- cubic Ir1 Pt3 [Pm-3m], neutral hydrogen at an interstitial site, iridium-rich, 32 atoms/cell: BEEF-vdW (remark: doubtful: it includes the strain energy of another functional's geometry) defect formation energy 1.02 eV
- monoclinic B3 Ga2 P5 [Cm]: DD-r²SCANH calculated band gap 1.29 eV
- Fe2 Pd1 Ti3, (110) surface slab, ~8 Å thick, indexed on the ordered crystal's axes, outermost Fe replaced by Mn: r²SCAN work function 4.53 eV
- Au12Ge [Im-3], (001) surface, 11.5 Å film: r²SCAN work function 4.99 eV
- MgNi2Si2 [I4/mmm], (100) surface, 7.6 Å film: GGA-PBEsol density of states within about 0.2 eV of the Fermi level 0.502 states/eV per atom
- trigonal Ba1 Fe1 O8 S2 [P-3], neutral interstitial iron, 36 atoms per supercell, pure elements as reference: r²SCAN+rVV10 (remark: doubtful: it includes the strain energy of another functional's geometry) defect formation energy 2.50 eV
- Mg2MnAu9 [P4/mmm], neutral Au vacancy (site 4 of 4), 24-atom cell: BEEF-vdW density of states within about 0.4 eV of the Fermi level 0.353 states/eV per atom, spin polarisation near the Fermi level -19.47 %, net spin moment of the cell 8.995 μB, largest spin moment on one atom 4.141 μB
- hexagonal Mg1 Pb1 S1 Se1 [P-6m2], neutral lead on the selenium site, 32-atom supercell: r²SCAN+rVV10 (remark: doubtful) net spin moment of the cell 0.152 μB, largest spin moment on one atom 0.049 μB
- Hg3ZnTe4 [R3m]: HSE calculated widest gap near the Fermi level 0.296 eV, calculated gap between filled and empty levels 0.296 eV
- V4Cr3 [Cm]: SevenNet-l3i5 (machine-learned potential) bulk modulus 219 GPa
- monoclinic Ca1 F1 Mg1 O4 P1 [C2/c], neutral phosphorus vacancy, 48-atom supercell: B1WC calculated widest gap near the Fermi level 2.809 eV, calculated gap between filled and empty levels 2.098 eV, net spin moment of the cell 1 μB, largest spin moment on one atom 0.518 μB
- tetragonal Au1 Br4 Cs5 [I4/mmm]: AM05 calculated smallest direct gap 2.920 eV
- orthorhombic Ag1 As1 Na2 S4 [Pmn2_1]: GGA-PBEsol energy of formation -0.50 eV per atom
- tetragonal F1 O3 Sc1 Sr2(100) [P4/nmm], slab thickness = 6.0 Å: GGA-PBEsol surface energy 0.87 J/m²
- TaW2B6 [R-3m]: GGA-PBEsol longitudinal speed of sound in a polycrystal 6.406 km/s, transverse speed of sound in a polycrystal 3.437 km/s, elastic Debye temperature 552.4 K
- monoclinic Ag1 F6 Ga1 Rb1(100) [C2], slab thickness = 8.6 Å: DFT-LDA density of states within about 0.2 eV of the Fermi level 0.575 states/eV per atom
- orthorhombic Pt1 U1(001) [Cmcm], slab thickness = 7.9 Å: r²SCAN (remark: doubtful: it includes the strain energy of another functional's geometry) surface energy 1.23 J/m²
- monoclinic Al1 Ga1 Se3 [Cc]: HSE volume 25.3 Å³ per atom
- Hf4InTe8 [R-3m], neutral In interstitial, 26-atom cell, from the pure elements: PET-OMat-S (machine-learned potential) defect formation energy 0.36 eV
- trigonal Ba3 O9 Sr1 Ta2 [P-3m1], iridium replacing tantalum, 1/4 substitution: GGA-PBEsol net spin moment of the cell 2 μB, largest spin moment on one atom 0.866 μB
- monoclinic Cd2 Hg1 Te3 [Cm]: r²SCAN calculated widest gap near the Fermi level 0.573 eV, calculated gap between filled and empty levels 0.573 eV
- orthorhombic ordered Ga0.125Al0.875N [Amm2], neutral nitrogen vacancy (site 1 of 6), 48-atom supercell: r²SCAN+D3(BJ)-ATM net spin moment of the cell 1 μB, largest spin moment on one atom 0.089 μB
- orthorhombic Al3 As2 Ga1 P2 [Cmm2], neutral phosphorus on the arsenic site, 32-atom supercell: HSE calculated widest gap near the Fermi level 1.970 eV, calculated gap between filled and empty levels 1.970 eV
- monoclinic Ba3 Cu1 In1 [C2/m]: GGA-PBEsol density of states within about 0.4 eV of the Fermi level 1.071 states/eV per atom